Computed values

| compound | space group | theory | computed E_g [eV] |
|---|---|---|---|
| In3AlN3Sb | P3m1 | HSE | 0.0 |